First-principles data

r²SCAN-D4/SMD//B3LYP-D4 predicts that the wet-etch step in which aqueous HF2⁻ breaks the Ge-Si bond of the SiGe cluster model Ge(SiH3)F2-SiH3 (associative pathway, 3 additional explicit waters, etchant concentration 1 mol/L) (remark: this method missed its lab check; the change with temperature is unreliable; B3LYP-D4 and ωB97M-V disagree, so the saddle may be misplaced; ωB97M-V's barriers for Ge and SiGe are far above those from measured etch rates) has a decadic logarithm of the Eyring–Polanyi rate per bond in s⁻¹ at 80 °C with etchant at 1 mol dm⁻³ of -7.8.

r²SCAN-D4/SMD//B3LYP-D4 gives H3PO4-assisted hydrolysis of the Si–N bond in the SiCN cluster model Si(OH)3-N(CH3)2 in aqueous solution (associative pathway, 3 additional explicit waters, etchant concentration 1 mol/L) (remark: this method missed its lab check; the change with temperature is unreliable; ωB97M-V's Si-N barriers are far below those from measured etch rates) a decadic logarithm of the Eyring–Polanyi rate per bond in s⁻¹ at 80 °C with etchant at 1 mol dm⁻³ of 8.8 and a decadic logarithm of the Eyring–Polanyi rate per bond in s⁻¹ at 160 °C with etchant at 1 mol dm⁻³ of 9.6.